[DFT-r2SCAN] CeZn3As3 (Ama2): electron density of states mass = 1.0 m_e, effective density of conduction states at 300 K = 2.7e+19 per cm³, distance to the next conduction band of its spin = 0.00 eV, hole mass = 38 m_e, hole density of states mass = 15 m_e, effective density of valence states at 300 K = 1.5e+21 per cm³
[DFT-r2SCAN] Li2ScReN4 (I2_12_12_1): electron density of states mass = 2.0 m_e, effective density of conduction states at 300 K = 7.2e+19 per cm³, distance to the next conduction band = 0.08 eV, hole mass = 1.8 m_e, hole density of states mass = 1.7 m_e, effective density of valence states at 300 K = 5.5e+19 per cm³
[DFT-r2SCAN] BaZn2Ti2O7 (Imm2): electron density of states mass = 8.1 m_e, effective density of conduction states at 300 K = 5.7e+20 per cm³, distance to the next conduction band = 0.66 eV, hole mass = 3.9 m_e, hole density of states mass = 8.7 m_e, effective density of valence states at 300 K = 6.4e+20 per cm³
[r2SCAN+U+rVV10] In2CrF5 (C2/m): electron density of states mass = 3.5 m_e, effective density of conduction states at 300 K = 1.6e+20 per cm³, distance to the next conduction band of its spin = 0.34 eV, hole mass = 1.3 m_e, hole density of states mass = 3.0 m_e, effective density of valence states at 300 K = 1.3e+20 per cm³
[r2SCAN+U] Na2NiTeO6 (P-31c): electron density of states mass = 4.9 m_e, effective density of conduction states at 300 K = 2.7e+20 per cm³, distance to the next conduction band = 0.01 eV, hole mass = 9.3 m_e, hole density of states mass = 13 m_e, effective density of valence states at 300 K = 1.1e+21 per cm³
[DFT-r2SCAN] Sr6Fe(CN2)2N3 (P2_12_12): electron density of states mass = 1.8 m_e, effective density of conduction states at 300 K = 6.3e+19 per cm³, distance to the next conduction band of its spin = 0.00 eV, hole mass = 2.7 m_e, hole density of states mass = 3.9 m_e, effective density of valence states at 300 K = 1.9e+20 per cm³
[DFT-r2SCAN] LiSrPdF6 (C2): electron density of states mass = 7.7 m_e, effective density of conduction states at 300 K = 5.3e+20 per cm³, distance to the next conduction band of its spin = 4.72 eV, distance to the conduction bottom of the other spin = 0.54 eV, hole mass = 25 m_e, hole density of states mass = 17 m_e
[DFT-r2SCAN] ZnMoN2 (P6_3/mmc): electron density of states mass = 1.8 m_e, effective density of conduction states at 300 K = 6.1e+19 per cm³, distance to the next conduction band = 0.94 eV, hole mass = 0.80 m_e, hole density of states mass = 0.80 m_e, effective density of valence states at 300 K = 1.8e+19 per cm³
[DFT-r2SCAN] Ca3Co2H12 (P-3m1): electron density of states mass = 3.6 m_e, effective density of conduction states at 300 K = 1.7e+20 per cm³, distance to the next conduction band = 0.67 eV, hole mass = 45 m_e, hole density of states mass = 45 m_e, effective density of valence states at 300 K = 7.5e+21 per cm³
[r2SCAN+U] CaFe3Si4O12 (C2): electron density of states mass = 1.2 m_e, effective density of conduction states at 300 K = 3.2e+19 per cm³, distance to the next conduction band of its spin = 0.05 eV, hole mass = 36 m_e, hole density of states mass = 15 m_e, effective density of valence states at 300 K = 1.4e+21 per cm³
[r2SCAN+U] Mn6O7F5 (Amm2): electron density of states mass = 1.6 m_e, effective density of conduction states at 300 K = 5e+19 per cm³, distance to the next conduction band of its spin = 0.90 eV, distance to the conduction bottom of the other spin = 0.49 eV, hole mass = 3.4 m_e, hole density of states mass = 4.8 m_e
[DFT-r2SCAN] HgZn(SCN)4 (I-4): electron density of states mass = 2.4 m_e, effective density of conduction states at 300 K = 9.1e+19 per cm³, distance to the next conduction band = 1.70 eV, hole mass = 6.5 m_e, hole density of states mass = 9.4 m_e, effective density of valence states at 300 K = 7.2e+20 per cm³